First-principles data

BiSiTe$_{3}$ (R$\bar{3}$, rhombohedral) | r2SCAN with the gap of HSE06, with independent particles | film extinction coefficient at 365 nm 3.75 | Re(ñ) of the film at 365 nm 3.20